In the lab, VO2 (P21/c) shows a work function of 4.81 eV. We ran LDA on tetragonal rutile VO$_{2}$(100) surface (4.6 Å thin film) (remark: doubtful) and found that its work function is 5.70 eV.
Experimentally, SrZrO3 (Pnma) has a formation enthalpy of -1767.3 kJ/mol, or -3.6634 eV/atom (298 K). We ran GGA-PBEsol on SrZrO3 (Pnma) and found that its formation energy is -3.42 eV/atom.
We ran vdW-DF-cx on Na$_{2}$SeO$_{4}$(010) surface (Fddd) (5.2 Å thin film) and found that its ionization potential is 6.70 eV.
We ran r²SCAN on Sn$_{2}$Si$_{3}$CGe$_{4}$(010) surface (Imm2) (4.0 Å thin film) (remark: doubtful: it includes the strain energy of another functional's geometry) and found that its surface energy is 0.87 J/m2.